formula & space group & case & theory & remark & result & experimental value \\
\hline
monoclinic Mo$_{2}$S$_{5}$Se$_{5}$W$_{3}$ & Cm, No. 8 & neutral S vacancy (site 1 of 5), 30-site supercell, all Δμ = 0 relative to the elemental phases & PET-OMat-S+D3(BJ) (machine-learned potential) & - & formation enthalpy 3.6 eV & - \\
TiAl & Pmma & (010) surface, 17.4 Å film & AM05 & - & mean density of states in a window of roughly ±0.2 eV centred on E$_{F}$ 1.095 states/eV per atom & - \\
Ca2Cu3Ga2 & C2/m & - & r2SCAN & - & lattice parameter along the a axis 10.76 angstrom; b 4.026 angstrom; c lattice constant 6.915 angstrom & - \\
trigonal IrSn & P-3m1, No. 164 & Mo atom occupying a Sn lattice site, 1 out of 18 & r2SCAN+rVV10 & - & substitution energy E$_{sub}$ 1.4 eV & - \\
trigonal Al$_{2}$CoCuNi & P3m1, No. 156 & Pt atom occupying a Cu lattice site, 1 out of 6 & SCAN & - & mean density of states in a window of roughly ±0.4 eV centred on E$_{F}$ 0.593 states/eV per atom & - \\
hexagonal RbTe & P-62m, No. 189 & - & r2SCAN & - & lattice parameter along the a axis 9.995 angstrom; c lattice constant 6.719 angstrom & - \\
rhombohedral KRhTe$_{2}$ & R3m, No. 160 & (11-20) surface plane, 4.1 Å thin film & PBEsol & - & E$_{vac}$ − E$_{F}$ 3.6 eV & - \\
orthorhombic CuGe$_{2}$Pd$_{8}$ & Immm, No. 71 & - & PET-OMat-S (machine-learned potential) & - & bulk modulus K 150 GPa & - \\
triclinic CaMg$_{11}$Pd & P-1, No. 2 & neutral Pd-on-Mg antisite defect (next to 2 Ca, 9 Mg and 1 Pd), 26-site supercell, all Δμ = 0 relative to the elemental phases & optB88-vdW & doubtful: it includes the strain energy of another functional's geometry & formation enthalpy -1.4 eV & - \\
tetragonal Ca$_{2}$SrZn$_{3}$ & P4/mmm, No. 123 & (110) surface plane, 10.4 Å thin film & r2SCAN & - & surface energy σ 0.7 J m-2 & - \\
In3Ga3N4As2 & P3m1 & - & r2SCAN & - & lattice parameter along the a axis 3.583 angstrom; c lattice constant 18.32 angstrom & - \\
hexagonal MnSb$_{2}$Sc$_{3}$Zr$_{3}$ & P-62m, No. 189 & neutral Mn-on-Zr antisite defect, 27-atom host supercell & PBEsol+DMFT & - & largest screened d-shell local moment in the paramagnetic phase 3.676 μ_B; largest instantaneous d-shell magnetic moment 3.799 μ_B & - \\
Sr2Mn2SnO8 & C2/m & (110) surface, 10.4 Å film & HISS & - & VBM depth below vacuum 6.6 eV & - \\
trigonal Co$_{7}$Ru$_{5}$ & P3m1, No. 156 & Ni atom occupying a Ru lattice site (site 4 of 5), 20% Ni doping & PBEsol & - & lattice parameter along the a axis 2.577 angstrom; c lattice constant 24.01 angstrom; average bond length at the dopant site (12 nearest neighbors) 2.539 angstrom; change in average atomic volume -2.135 % & - \\
beta-quartz germanium dioxide & P6$_{2}$22, No. 180 & - & LDA & - & m$_{e}$* 0.40 m0 & - \\
tetragonal Ag$_{2}$CuGa$_{2}$ & I4mm, No. 107 & - & LDA & - & computed band gap 0.0 eV & - \\
hexagonal bismuth & P6$_{3}$/mmc, No. 194 & (0001) surface plane, 10.4 Å thin film & GAM & - & E$_{vac}$ − E$_{F}$ 3.9 eV & Bi (A7, R-3m): work function = 4.36 eV (photoelectric) \\
monoclinic GeNiV & P2$_{1}$/m, No. 11 & (010) surface plane, 8.1 Å thin film & MACE-MPA-0 (machine-learned potential) & - & surface energy σ 2.0 J m-2 & - \\
tetragonal CaNb$_{2}$O$_{8}$Zr & I-4m2, No. 119 & - & PBEsol & - & static dielectric constant κ 16 & - \\
D022 MoNi$_{3}$ & - & neutral Ni vacancy (site 1 of 2), Mo-rich limit, 36-atom supercell & PBEsol & - & formation enthalpy 1.7 eV & - \\
hexagonal Al$_{3}$TiZr$_{2}$ & P6$_{3}$/mmc, No. 194 & (10-10) surface plane, 9.3 Å thin film & HSE03 & - & E$_{vac}$ − E$_{F}$ 3.9 eV & - \\
HfZrN2 & Pmmn & - & PET-OMat-S (machine-learned potential) & - & heat of formation -1.8 eV per atom & - \\
monoclinic Hf$_{2}$Pt$_{4}$S$_{16}$TiZr & C2/m, No. 12 & - & LDA & doubtful: it includes the strain energy of another functional's geometry & alloy formation enthalpy from the P2/m parent compounds HfZrPt$_{2}$S$_{8}$ and HfTiPt$_{2}$S$_{8}$ -0.778 meV atom⁻¹ & - \\
WRu2Ga & P4/mmm & (110) surface, 4.2 Å film & optB88-vdW & - & mean density of states in a window of roughly ±0.2 eV centred on E$_{F}$ 0.777 states/eV per atom & - \\